{"compound": "Ga2 In2 K1", "space_group": "No. 139", "system": "neutral gallium-on-indium antisite defect, 25-site supercell", "method": "DFT (r2SCAN)", "average DOS within approximately ±0.4 eV of the Fermi level [states/eV per atom]": 0.296}